{"formula": "monoclinic GaNi4Nb", "sg": "C2/m, no. 12", "case": "under biaxial strain of +2% in the (010) plane", "xc": "HSE06", "remark": "doubtful: it relaxed to a cell whose proportions differ from the given one's by over 8%", "computed band gap [eV]": 0.0}